According to DFT (PBEsol), La2BiO2 (I4/mmm) has an average DOS within approximately ±0.4 eV of the Fermi level of 0.164 states/eV per atom. At the PBEsol+D3(BJ) level, BaMgAu2Sn (F222, orthorhombic) shows an average DOS within approximately ±0.4 eV of the Fermi level of 0.499 states/eV per atom. According to revTPSS, NbV4Ge (Cmmm) has an average DOS within approximately ±0.4 eV of the Fermi level of 1.017 states/eV per atom. At the HSE06 hybrid DFT level, VCuAs (P4/nmm, tetragonal) shows an average DOS within approximately ±0.4 eV of the Fermi level of 0.415 states/eV per atom and a largest normal-mode wavenumber at the simulation cell's Brillouin-zone center of 345.3 cm⁻¹. At the DFT (PBEsol) level, Zr4PtNi (P4/mmm, tetragonal) shows an average DOS within approximately ±0.4 eV of the Fermi level of 0.778 states/eV per atom and a largest normal-mode wavenumber at the simulation cell's Brillouin-zone center of 231.2 cm⁻¹. At the TM level, A15 Mo3Ge (Pm-3n, cubic) shows an average DOS within approximately ±0.4 eV of the Fermi level of 0.491 states/eV per atom. At the r2SCAN meta-GGA level, Zr2Ti2CN (Cmmm) shows an average DOS within approximately ±0.4 eV of the Fermi level of 0.539 states/eV per atom, a largest normal-mode wavenumber at the simulation cell's Brillouin-zone center of 638.2 cm⁻¹ and an energy of mixing ΔE_mix (reference states: Zr4CN and Ti4CN, both in space group Cmmm) of 6.362 meV atom⁻¹. According to r2SCAN+rVV10, SnCdZnO3 (P-3m1, trigonal) has an average DOS within approximately ±0.4 eV of the Fermi level of 0.076 states/eV per atom. At the DFT (PBEsol) level, MnB2 (P6_3/mmc, hexagonal) (with the lattice vectors of WB2) shows an average DOS within approximately ±0.4 eV of the Fermi level of 0.591 states/eV per atom, a DOS spin polarization near EF of 33.21 % and a largest on-site spin moment of 2.006 μ_B. As measured, unstrained MnB2 (P6/mmm) has an ordered moment of 2.6 μB (for Mn, 77 K). At the HSE06 hybrid DFT level, FeCo3Al2 (P4/mmm, tetragonal) shows an average DOS within approximately ±0.4 eV of the Fermi level of 0.179 states/eV per atom, a DOS spin polarization near EF of 18.92 % and a largest on-site spin moment of 3.290 μ_B. According to HSE06 hybrid DFT, NbCr2C2N (Amm2) has an average DOS within approximately ±0.4 eV of the Fermi level of 0.181 states/eV per atom. According to rMS-RPBEl, Sc2Pt4ZnCd (Cmmm, orthorhombic) has an average DOS within approximately ±0.4 eV of the Fermi level of 0.313 states/eV per atom. According to rVV10, Nb2TiSnS8 (P-1) (+1.5% uniaxial strain along [001]) has an average DOS within approximately ±0.4 eV of the Fermi level of 0.422 states/eV per atom, a strain energy per atom of 1.572 meV atom⁻¹ and a uniaxial stress (tension positive) of 1.598 GPa. According to DFT-LDA, Hf2CrIn (Cmmm, orthorhombic) has an average DOS within approximately ±0.4 eV of the Fermi level of 0.749 states/eV per atom. At the r2SCAN+SOC level, ScHf4Ti (Amm2) shows an average DOS within approximately ±0.4 eV of the Fermi level of 0.835 states/eV per atom and an energy of mixing ΔE_mix (reference states: ScTi5 and ScHf5, both in space group P-62m) of 15.07 meV atom⁻¹. According to MS-PBEl, Ti4FeZn (P4/mmm) has an average DOS within approximately ±0.4 eV of the Fermi level of 0.740 states/eV per atom.